DFT results

* Co2Ge2U (I4/mmm, #139), +2.4% isotropic strain within the (001) plane: hybrid DFT (HSE06) (remark: doubtful) energy relative to the unstrained cell 4.734 meV/atom, mean in-plane stress, positive in tension 1.407 GPa
* NaLiGeTeO6 (R3), +2% biaxial strain in the (0001) plane: evGW0@r2SCAN calculated smallest direct gap 6.346 eV
* TiV2NbO8 (C222): DFT (r2SCAN) volume 12 Å³/atom
* ordered SnS0.5Se0.5, two-dimensional structure: DFT (r2SCAN) (remark: doubtful: it relaxed to a cell whose proportions differ from the given one's by over 8%) lowest optical phonon at the zone centre (negative if imaginary) 61.02 cm⁻¹
* Ca2Ge3O8 (C2/m, #12): DFT (PBEsol) mean electron effective mass 0.38 m_e
* Pt5Zn (P4/mmm, #123): hybrid DFT (HSE06) density of states within about 0.2 eV of the Fermi level 0.838 states/eV per atom
* BiSc2Te3Y2 (Cmmm, #65): hybrid DFT (HSE06) density of states within about 0.2 eV of the Fermi level 0.489 states/eV per atom
* AgCuPd7Sn3 (Imm2, #44): BLYP density of states within about 0.4 eV of the Fermi level 0.393 states/eV per atom
* Rh12SbV3 (Im-3m, #229): DFT (PBEsol) density of states within about 0.4 eV of the Fermi level 0.783 states/eV per atom
* Pd4PtRuSi3 (Amm2, #38): HISS density of states within about 0.2 eV of the Fermi level 0.231 states/eV per atom
* Hf2FeIr3 (Cmmm): PBEsol+SOC net magnetic moment 0.3 μB/atom
* ordered CdS0.5Se0.5 (P3m1, #156): DFT (r2SCAN) volume 27 Å³/atom